{"compound": "gas-phase dissociative ionization e⁻ + CrO2(NEtMe)2 → CrO(NEtMe)2 + O⁺ + 2 e⁻", "method": "ωB97M-V//ωB97X-D3(BJ)", "remark": "not checked against measurements; the double hybrid and the other functionals disagree", "thermochemical threshold energy at 0 K [eV]": 18.32}
{"compound": "gas-phase reaction MoCl5(hmds) + e⁻ → MoCl5⁻ + hmds", "system": "hmds: bis(trimethylsilyl)amido", "method": "r²SCAN-D4//ωB97X-D3(BJ)", "remark": "not checked against measurements; the double hybrid and the other functionals disagree", "thermochemical threshold energy at 0 K [eV]": -2.48}
{"compound": "the gas-phase dissociative ionization e⁻ + GeH(NMe2)2 → Ge(NMe2)2 + H⁺ + 2 e⁻", "method": "CCSD(T)//ωB97X-D3(BJ)", "remark": "not checked against measurements", "thermochemical threshold energy at 0 K [eV]": 14.88}
{"compound": "gas-phase dissociative electron attachment e⁻ + As(NEtMe)2(OH) → As(NEtMe)(OH)⁻ + NEtMe", "method": "B2GP-PLYP-D3(BJ)//ωB97X-D3(BJ)", "remark": "not checked against measurements", "thermochemical threshold energy at 0 K [eV]": 1.75}
{"compound": "gas-phase dissociative electron attachment e⁻ + Te(NH2)(NEt2) → Te(NEt2)⁻ + NH2", "method": "ωB97M-V//ωB97X-D3(BJ)", "remark": "not checked against measurements", "thermochemical threshold energy at 0 K [eV]": 0.53}
{"compound": "gas-phase dissociative ionization e⁻ + guan → (CH3)2CHNCNCH(CH3)2 + NMe2⁺ (rearranged) + 2 e⁻", "system": "parent molecule: the neutral radical of the N,N'-diisopropyl-2-dimethylamidoguanidinato ligand", "method": "PBE0-D3(BJ)//ωB97X-D3(BJ)", "remark": "not checked against measurements", "thermochemical threshold energy at 0 K [eV]": 6.68}
{"compound": "gas-phase ion-pair formation e⁻ + Zr(NMe2)(OH)2 → Zr(OH)2⁻ + NMe2⁺ (rearranged) + e⁻", "method": "PBE0-D3(BJ)//ωB97X-D3(BJ)", "remark": "not checked against measurements", "thermochemical threshold energy at 0 K [eV]": 9.36}
{"compound": "gas-phase dissociative electron attachment e⁻ + CoCp(chd) → Co(chd)⁻ + Cp", "system": "chd: 1,3-cyclohexadiene", "method": "B2GP-PLYP-D3(BJ)//ωB97X-D3(BJ)", "remark": "not checked against measurements; the double hybrid and the other functionals disagree; a ground state's spin is unsure", "thermochemical threshold energy at 0 K [eV]": 5.28}
{"compound": "the gas-phase dissociative ionization e⁻ + CoEt(CO)4 → CoEt(CO)3 + CO⁺ + 2 e⁻", "method": "PBE0-D3(BJ)//ωB97X-D3(BJ)", "remark": "not checked against measurements", "thermochemical threshold energy at 0 K [eV]": 15.00}
{"compound": "gas-phase dissociative ionization e⁻ + GeMe3(dmp) → GeMe2(dmp)⁺ + CH3 + 2 e⁻", "system": "dmp: 3-dimethylaminopropyl", "method": "PBE0-D3(BJ)//ωB97X-D3(BJ)", "remark": "not checked against measurements", "thermochemical threshold energy at 0 K [eV]": 7.37}
{"compound": "gas-phase dissociative electron attachment e⁻ + AgCl(PMe3) → AgCl⁻ + PMe3", "method": "CCSD(T)//ωB97X-D3(BJ)", "remark": "not checked against measurements", "thermochemical threshold energy at 0 K [eV]": 0.38}
{"compound": "gas-phase dissociative ionization e⁻ + PdCp(allyl) → PdCp⁺ + allyl + 2 e⁻", "method": "CCSD(T)//ωB97X-D3(BJ)", "remark": "not checked against measurements", "thermochemical threshold energy at 0 K [eV]": 10.24}
{"compound": "the gas-phase dissociative electron attachment e⁻ + MoCp(OH)2 → MoCp(OH)⁻ + OH", "method": "CCSD(T)//ωB97X-D3(BJ)", "remark": "not checked against measurements; a ground state's spin is unsure", "thermochemical threshold energy at 0 K [eV]": 3.26}
{"compound": "dissociative attachment process e + LaCl3(CO) → Cl⁻ + LaCl2(CO) in the gas phase", "method": "CCSD(T)//ωB97X-D3(BJ)", "remark": "not checked against measurements", "thermochemical threshold energy at 0 K [eV]": 1.50}
{"compound": "gas-phase ion-pair formation e⁻ + SnH3(NEt2) → SnH2(NEt2)⁺ + H⁻ + e⁻", "method": "CCSD(T)//ωB97X-D3(BJ)", "remark": "not checked against measurements", "thermochemical threshold energy at 0 K [eV]": 8.74}
{"compound": "gas-phase dissociative electron attachment e⁻ + BMe2(hfac) → BMe(hfac)⁻ + CH3", "system": "hfac: hexafluoroacetylacetonato", "method": "PBE0-D3(BJ)//ωB97X-D3(BJ)", "remark": "not checked against measurements", "thermochemical threshold energy at 0 K [eV]": -0.11}
{"compound": "gas-phase ion-pair formation e⁻ + MnCp(CO)2(PF3) → Mn(CO)2(PF3)⁺ + Cp⁻ + e⁻", "method": "PBE0-D3(BJ)//ωB97X-D3(BJ)", "remark": "not checked against measurements; the double hybrid and the other functionals disagree", "thermochemical threshold energy at 0 K [eV]": 9.46}
{"compound": "gas-phase dissociative ionization e⁻ + In(NMe2) → In + NMe2⁺ (rearranged) + 2 e⁻", "method": "ωB97M-V//ωB97X-D3(BJ)", "remark": "not checked against measurements", "thermochemical threshold energy at 0 K [eV]": 8.18}
{"compound": "gas-phase dissociative electron attachment e⁻ + ScH(tBu)2 → Sc(tBu)2⁻ + H", "method": "B2GP-PLYP-D3(BJ)//ωB97X-D3(BJ)", "remark": "not checked against measurements", "thermochemical threshold energy at 0 K [eV]": 2.44}
{"compound": "gas-phase dissociative electron attachment e⁻ + Ti(NHtBu)(OMe)3 → Ti(NHtBu)(OMe)2⁻ + OCH3", "method": "PBE0-D3(BJ)//ωB97X-D3(BJ)", "remark": "not checked against measurements; a ground state's spin is unsure", "thermochemical threshold energy at 0 K [eV]": 4.03}
{"compound": "the gas-phase dissociative ionization e⁻ + BMe(NMe2)2 → B(NMe2)2⁺ + CH3 + 2 e⁻", "method": "CCSD(T)//ωB97X-D3(BJ)", "remark": "not checked against measurements", "thermochemical threshold energy at 0 K [eV]": 9.20}
{"compound": "gas-phase dissociative electron attachment e⁻ + SbCl2(NHtBu) → SbCl2⁻ + NHtBu", "method": "B2GP-PLYP-D3(BJ)//ωB97X-D3(BJ)", "remark": "not checked against measurements; a ground state's spin is unsure", "thermochemical threshold energy at 0 K [eV]": 0.92}
{"compound": "gas-phase ion-pair formation e⁻ + SiMe3(hfac) → SiMe2(hfac)⁺ + CH3⁻ + e⁻", "system": "hfac: hexafluoroacetylacetonato", "method": "r²SCAN-D4//ωB97X-D3(BJ)", "remark": "not checked against measurements", "thermochemical threshold energy at 0 K [eV]": 8.45}
{"compound": "the gas-phase dissociative ionization e⁻ + Cu(acac)(thf) → Cu(acac) + THF⁺ + 2 e⁻", "system": "acac: acetylacetonato, thf: tetrahydrofuran", "method": "B2GP-PLYP-D3(BJ)//ωB97X-D3(BJ)", "remark": "not checked against measurements", "thermochemical threshold energy at 0 K [eV]": 10.27}